First-principles data

With r²SCAN+rVV10, we obtain for L-antimony(III) oxyfluoride (Pnma, #62) (temp. 300 K) a percentage ratio of third-order to harmonic forces under classical thermal sampling of 15, a 4ph percentage of the scattering rate of heat-carrying modes of 18 and a percentage contribution of tunneling to thermal conductivity of 11.

Calculations on orthorhombic Mg<sub>14</sub>NiMnO<sub>16</sub> (Pmmm, #47) (temp. 300 K) with r²SCAN+U yield a κ<sub>L</sub>,a of 30 W/mK, a κ<sub>L</sub>,b of 31 W/mK and a κ<sub>L</sub> along c of 27 W/mK.

With r²SCAN, we obtain for Au2O3 (Fdd2) a most intense Raman peak of 387 1/cm, a percentage share of the strongest Raman line in the spectrum's area of 33, a Raman efficiency of the strongest peak of 2200 ×10⁻⁹ per cm per sr, a combined scattering efficiency of all Raman-active modes of 6700 ×10⁻⁹ per cm per sr and an orientationally averaged clamped-ion permittivity of 7.95.

With HSE06 + spin-orbit coupling, we obtain for mobile holes (h⁺) in orthorhombic K<sub>2</sub>SiAs<sub>2</sub> (Ibam, #72) a thermopower at 300 K for a doping level of 1e+18 cm⁻³ of 554 μV/K, a thermopower at 300 K for a doping level of 1e+19 cm⁻³ of 358 μV/K, a thermopower at 300 K for a doping level of 1e+20 cm⁻³ of 178 μV/K and a thermopower at 300 K for a doping level of 1e+21 cm⁻³ of 59 μV/K.